First-principles data

rhombohedral KYS₂(101̄4)/trigonal SiO₂(101̄0) interface / r2SCAN+rVV10 / minimum interfacial distance 2.06 Å
Pm-3m TiRu(100) on Fm-3m SnTe(100), fit 3 / r2SCAN+rVV10 / minimum interfacial distance 2.76 Å / interface dipole -0.518 eV
cubic Al(100)/cubic ScPtSb(100) interface / r2SCAN+rVV10 / minimum interfacial distance 2.51 Å / interface dipole 0.338 eV
cubic ZnS(110)/cubic MgSc₂S₄(110) interface / r2SCAN+rVV10 / minimum interfacial distance 2.28 Å
orthorhombic Ag₃Sn(001)/monoclinic La₂SiO₅(101̄) interface / r2SCAN+rVV10 / minimum interfacial distance 2.16 Å / interface dipole 0.811 eV
Fm-3m Ir(100) on Pna21 CdP2(100) / r2SCAN+rVV10 / minimum interfacial distance 2.36 Å / interface dipole 1.73 eV
hexagonal NdGa₂(0001)/cubic Rb₂Se(111) interface / r2SCAN+rVV10 / minimum interfacial distance 3.02 Å / interface dipole 2.77 eV
cubic Ag(110)/orthorhombic Bi₂Al₄O₉(100) interface / r2SCAN+rVV10 / minimum interfacial distance 2.35 Å / interface dipole 1.08 eV